DFT results

[r2SCAN] Mg8Pd2Zn (space group C2/m): resistivity times mean free path along worst axis = 18.7 ×10⁻¹⁶ Ω m²
[r2SCAN] Ca2Rh5AlB2 (space group P4/mbm): resistivity times mean free path along worst axis = 22.4 ×10⁻¹⁶ Ω m²
[r2SCAN] La2MnNi3As4 (space group P-4m2): resistivity times mean free path along worst axis = 48.6 ×10⁻¹⁶ Ω m²
[r2SCAN] Ti4Nb2Mo (space group P-1): resistivity times mean free path along worst axis = 14.2 ×10⁻¹⁶ Ω m²